First-principles data

PBEsol predicts that orthorhombic NaScSe$_{2}$O$_{6}$ [Pnma, no. 62] (strained +6.75% in shear between [010] and [100]) has a hole eff. mass (directional harmonic avg.) of 1.824 m0, an E(ε) − E(0) of 0.825 meV per atom and a shear stress of 0.930 GPa.

GLLB-SC predicts that rhombohedral zinc silicon nitride [R-3m, no. 166] has a hole eff. mass (directional harmonic avg.) of 0.670 m0.

PBE+D3(BJ) gives Ge2SiN4 [P21/m] a hole eff. mass (directional harmonic avg.) of 1.350 m0.

r2SCAN+rVV10 predicts that alpha-lead(II) oxide [P4/nmm, no. 129] (under biaxial strain of +2.25% in the (001) plane) (remark: doubtful) has a hole eff. mass (directional harmonic avg.) of 2.148 m0.